Simulation summary

compound & method & remark & upper bound on the rate constant as log10(k/s⁻¹), 300 °C, 100 Pa N$_2$ \\
\hline
gas-phase reaction cyclo[C(O)CH2CHCHCHCHCHCH] → cyclo[C(O)CH2CHCHCHCHCCH] + H & a collision-limit estimate on ωB97M-V//PBE0-D3(BJ) with Lindemann falloff & not checked against measurements; a species has a lower, rearranged form & -20.1 \\